dhcp lanthanum (P6_3/mmc); vdW-DF3-opt2; spin magnetic moment of La: 0.00 Bohr magnetons